{"formula": "bare SnO2(110) in the rutile structure", "case": "ordered monolayer of the carboxylic acid C12H24O2 (R-COOH → RCOO* + H*, R = undecyl, H* on a surface anion), surface density 4.66 molecules per nm², 2 in each cell", "xc": "optB88-vdW on rev-vdW-DF2 geometries", "remark": "not checked against measurements; sensitive to the slab's thickness; not every molecule is bonded to the surface; protons moved, so the layer isn't quite the equation's product", "per-molecule reaction energy ΔEr (from the uncoated surface and gaseous reactant, ΔEr < 0 favorable) [eV]": -3.12}
{"formula": "regular Si-Si bond with added 2 H near the interface of SiO2 on Si0.5Ge0.5(001) strained to Si", "case": "d_int = 1.6 Å (in Si0.5Ge0.5, from interface #1)", "xc": "r²SCAN", "remark": "one site in one model; one charge is only metastable; the passivant doesn't stay bonded at the defect; the defect moves or rebonds away from this site; includes a wider rearrangement of the stack; its rebonding leaves an atom further out short of a bond; its depth differs with its charge; the same calculation in HSE06 missed its lab check", "Fermi level position above the Si0.5Ge0.5 VBM where the stable charge state changes between +1 and 0 [eV]": -2.14}
{"formula": "amorphous Ga-Zn oxide (Ga:Zn = 2:1)", "case": "Zn atom (bonded to 4 O; 3.63 Å from the defect) at an O vacancy holding one H (charge +1; as H on metal; the missing O was bonded to 2 Ga and 1 Zn; nearest metals Ga at 1.8 Å, Zn at 2.1 Å, Ga at 2.7 Å, Ga at 3.6 Å and Ga at 3.6 Å)", "xc": "HSE06 on r2SCAN geometries", "remark": "such values missed their lab check; a learned potential made the glass", "zinc-67 quadrupolar coupling C_Q [MHz]": 8.6}
{"formula": "Ni2Al3", "sg": "P-3m1", "case": "free-standing 1.2 nm thick (11-20) film, 6 atomic layers, 300 K, current along [1-100]", "xc": "RPBE on rescaled r2SCAN geometries", "remark": "not checked against measurements", "ballistic conductance per unit width [G₀/nm]": 8.38, "Sharvin conductance per unit cross section GSh/A [×10¹⁵ S/m²]": 0.532, "ballistic G/A as a fraction of the bulk value": 0.911, "conductivity ratio σ/σ_bulk assuming equal, constant relaxation times": 0.603}
{"formula": "Al2SiO5 in the amorphous state", "case": "reaction Si-O + H2 → Si-H + H-O of one molecule with one Si-O bond, one 1.57 Å Si–O bond chosen for a low transition state, attacked Si bonded to 4 O, leaving O bonded to 1 Si and 1 Al at 121° to the bond, at the transition state", "xc": "r2SCAN+rVV10", "remark": "a learned potential made the glass; other bonds change too; the attacked bond doesn't fully break", "net atomic charge on the attacked Si (Bader) [e]": 3.24, "Bader effective charge of the departing O atom [e]": -1.52, "AIM charge on the attacking hydrogen atom from the reactant molecule [e]": -0.64, "QTAIM charge of the transferred H atom [e]": 0.57}
{"formula": "amorphous phase of InGaZnO4 (270 K/ps quench)", "case": "In atom (with a share of the trapped electrons; neighbours O at 2.14, 2.24, 2.25 and 2.29 Å; nearest metal Ga at 2.77 Å; 2.11 Å from the defect) at an O vacancy holding one H (charge -1; as H on metal; the missing O was bonded to 1 In, 1 Ga and 2 Zn; nearest metals Ga at 1.7 Å, Zn at 1.9 Å, In at 2.1 Å, Zn at 2.2 Å and Zn at 3.4 Å)", "xc": "HSE06 ΔSCF on r2SCAN geometries", "remark": "not checked against measurements; a learned potential made the glass; metals trap two of the electrons, and in HSE06 such forms are almost never as stable as charge +1; without the cell's charged background, about 0.2 eV higher per unit of positive charge", "ΔBE(In 3d) relative to the In mean in the defect-free film [eV]": -0.14}
{"formula": "O dangling bond (back-bonded to two Hf atoms) with added H near the amorphous HfO2/monolayer WS2 interface", "case": "1.4 Å from interface 2 on the amorphous HfO2 side", "xc": "HSE06+D3(BJ)", "remark": "one site in one model; a lower structure may be missing; not checked against measurements", "E_bind of H (isolated-atom reference, positive = stable against loss of the atom), same charge 0 with and without the atom [eV]": 5.40, "Eb relative to an isolated H atom (positive if bound), EF at the valence-band maximum of monolayer WS2 [eV]": 5.32, "Eb relative to an isolated H atom (positive if bound), EF at midgap of monolayer WS2 [eV]": 4.28, "energy to remove the bound H as a free atom, with EF at the CBM of monolayer WS2 [eV]": 3.25}
{"formula": "Au", "sg": "Fm-3m", "case": "dissolved Cr", "xc": "RPBE on r2SCAN geometries", "remark": "the same calculation in r2SCAN missed its lab check on differences between solutes", "equilibrium vacancy-mechanism diffusion activation energy Q, measured from its lowest-energy site [eV]": 1.09}
{"formula": "(0001) face of beta-Si3N4 bearing 6.0 NH2 and 6.0 NH species per square nanometre", "case": "Ru atom (in a molecule with no bond to the surface; bonded to 10 C) of intact adsorbed Ru(EtCp)2, coverage 0.67 × 10¹⁴ cm⁻²", "xc": "HSE06 ΔSCF on r2SCAN+rVV10 geometries", "remark": "its lab check passed, but had no case like this; its calibration, in a metal, may not carry over; less sure for a transition metal in a compound", "BE(Ru 3d5/2) relative to E_vac of the surface prior to adsorption (single-line experimental calibration) [eV]": 284.70}
{"formula": "P on In's site near the interface of Al2O3 on In-terminated InP(001)", "case": "0.4 Å into the InP from interface 1, the upper cation-terminated (001) face of InP against Al2O3, at a site bonded to 3 O + 2 P", "xc": "HSE", "remark": "one site in one model", "total spin magnetization in charge state +1 [Bohr magnetons]": 1, "minimum bond length at the P atom (P–O bond), charge state +1 [angstrom]": 1.518, "q_IAO(P), charge state +1 [e]": 1.25, "maximum Hirshfeld spin moment on a single atom (P), charge state +1 [Bohr magnetons]": 0.30}
{"formula": "antiferrodistortive O3SrTi", "case": "Rh_Ti defect, total magnetic moment 2 μB for q = +1 and 1 μB for q = 0", "xc": "r²SCAN", "remark": "depends on the cell's size; may include a distortion of the host itself; this method missed its lab check", "trap level Et − Ev (+1/0) [eV]": 0.59, "trap depth Ec − Et (+1/0) [eV]": 1.72}
{"formula": "monoclinic ZrO2", "sg": "P21/c", "case": "Pd on Zr's site, charge -3, spin 1/2, about C1 symmetry, nucleus: O with 2 Zr at 1.96 to 2.05 Å and 1 Pd at 2.16 Å, 2.16 Å from the atom with the most spin", "xc": "HSE", "¹⁷O isotropic hyperfine coupling constant [MHz]": -54.6, "¹⁷O anisotropic hfi parameter (A∥ − a)/2 [MHz]": -7.20, "¹⁷O quadrupolar coupling constant CQ [MHz]": -1.22, "quadrupole asymmetry parameter": 0.06, "net spin within the atom's Voronoi cell [electrons]": 0.049, "integrated s spin density inside the atomic PAW sphere [electrons]": 0.006}